Computed values

diamond cubic Si in Fd-3m, no. 227, iron–aluminum defect pair (Fe_i–Al_Si), charge +1, spin 2, about Cs symmetry, nucleus: Si with 3 Si at 2.35 to 2.40 Å, 1 Al at 2.51 Å and 1 Fe at 2.61 Å, 2.61 Å from the atom with the most spin, mean of 2 alike by HSE06 hybrid DFT => net spin on the atom (in its Voronoi cell) 0.090 electrons, net s spin on the atom (in its PAW sphere) 0.005 electrons, net p spin on the atom (in its PAW sphere) 0.037 electrons